r2SCAN+rVV10 run on bare a-InGaZnO4, surface In atom (bonded to 3 O; 0.9 Å below the adsorbate-free surface's top heavy atom) beside reacted AlMe2Cl (split into CH3AlCl (on O) and CH3 (on O)), θ = 0.86 nm⁻² (remark: one small patch, and a learned potential made the glass; other products may be lower) finished: smallest bonded In–O distance = 2.05 Å, maximum bond distance r_max(In–O) = 2.20 Å
r2SCAN+rVV10 run on C-type (bixbyite) In2O3(111) without adsorbates, surface In atom (bonded to 5 O, and to Cl of the adsorbate; 1.2 Å below the adsorbate-free surface's top heavy atom) beside the adsorbed product of the step MoO2Cl2 → MoO2Cl* + Cl*, θ = 0.56 nm⁻² (remark: the product may have lower forms) finished: smallest bonded In–O distance = 2.10 Å, maximum bond distance r_max(In–O) = 2.29 Å, In(surface)-Cl(adsorbate) bond distance = 2.80 Å